Calculated properties

Q: What does r²SCAN give for CaAg3Al2 (space group Cmmm, orthorhombic)?
A: The Ca 3d PDOS at EF (states/eV/Ca atom) is 0.42, the Ag 4d PDOS at EF (states/eV/Ag atom) is 0.047 and the Al 3p PDOS at EF (states/eV/Al atom) is 0.39.

Q: What does r²SCAN give for Ba3ScZn4 (space group P4/mmm)?
A: The optical reflectivity R at 450 nm is 51 %, the optical reflectivity R at 550 nm is 56 %, the optical reflectivity R at 633 nm is 53 % and the optical reflectivity R at 650 nm is 55 %.

Task: estimate the r²SCAN result for Cs4Au3As (space group Pmm2, orthorhombic).
Answer: formation enthalpy -0.43 eV atom⁻¹

Q: What does HSE06 give for La5MnOs3O16 (space group P-1, triclinic)?
A: The largest unsigned sphere-projected magnetic moment among manganese sites is 4.15 μ_B, the largest unsigned sphere-projected magnetic moment among osmium sites is 1.37 μ_B and the largest unsigned sphere-projected magnetic moment among oxygen sites is 0.15 μ_B.

Task: estimate the HSE06 result for Mn6O7F5 (space group P1, triclinic).
Answer: computed Eg (direct) 2.17 eV

Q: What does r2SCAN+U+rVV10 shifted to the HSE06 gap give for Cr2O5 (space group Pmmn, orthorhombic)?
A: The photon energy hν at the 1 per micron onset of direct absorption is 3.13 eV, the computed absorption onset energy minus bandgap is 0.14 eV, the photon energy hν at the 10 per micron onset of direct absorption is 3.21 eV, the coefficient of direct absorption for 589 nm light is 0.00 per μm and the maximum theoretical PV efficiency for a 0.5-micrometer-thick absorber (direct absorption only) is 3.1 %.

Q: What does HSE06 give for KTaS4 (space group C2/c, monoclinic)?
A: The computed Eg (direct) is 1.85 eV, the computed Eg^SOC is 1.68 eV and the computed direct band gap with SOC is 1.85 eV.

Task: estimate the r²SCAN result for Sc2HfZn3 (space group P-3m1).
Answer: D(EF) 0.69 per eV per atom